First-principles data

Cd3BeSe4 (space group P-43m), (210)-oriented surface by r2SCAN+rVV10 -> E_surf 0.74 J m-2
Sc2NbAlB8 (space group P6/mmm), (10-14)-oriented surface by r²SCAN -> E_surf 2.52 J m-2
Mn4Co3 (space group R-3) by r²SCAN -> maximum local magnetic moment 3.44 μB, μ_0M_s 1.83 T, magnitude of the spin polarization at the Fermi level 86 %
YRh3 (space group P63/mmc), (0001)-oriented surface by r2SCAN+rVV10 -> workfunction 3.01 eV